First-principles data

| Crystal | Space group | System | Functional | Remark | Impurity–vacancy binding energy (positive if attractive) [eV] |
|---|---|---|---|---|---|
| hexagonal titanium silicon carbide (Ti$_{3}$SiC$_{2}$) | P6$_{3}$/mmc | Mg diffusing by the vacancy mechanism, substitutional on the Si site, paired with V_Si | PBEsol on r²SCAN geometries | not checked against measurements | -0.02 |
| cubic niobium carbide (NbC) | Fm$\bar{3}$m | Sb diffusing by the vacancy mechanism, substitutional on the C site, paired with V_C | RPBE on r²SCAN geometries | not checked against measurements; the ideal crystal is unstable in this method | 0.00 |
| hexagonal tantalum diboride (TaB$_{2}$) | P6/mmm | Ti diffusing by the vacancy mechanism, substitutional on the Ta site, paired with V_Ta | RPBE on r²SCAN geometries | not checked against measurements | -0.02 |
| cubic trimolybdenum silicide (Mo$_{3}$Si) | Pm$\bar{3}$n | Ru diffusing by the vacancy mechanism, substitutional on the Mo site, paired with V_Mo | PBEsol on r²SCAN geometries | not checked against measurements | 0.44 |
| MoSi2 | I4/mmm | Ga migration by the vacancy mechanism, on Si's site, paired with a vacancy of Si | r2SCAN | not checked against measurements; may not be converged with the cell's size | -0.18 |
| cubic RuTi | Pm$\bar{3}$m | Na diffusing by the vacancy mechanism, substitutional on the Ru site, paired with V_Ru | r2SCAN | not checked against measurements | 0.05 |
| TiSi | Pnma | Al migration by the vacancy mechanism, on Si's site, paired with a vacancy of Si, axes b < c < a | r2SCAN | not checked against measurements | -0.02 |
| orthorhombic nickel monosilicide (NiSi) | Pnma | Rh diffusing by the vacancy mechanism, Ni sublattice, paired with V_Ni, lattice parameters b < a < c | r2SCAN | not checked against measurements | 0.06 |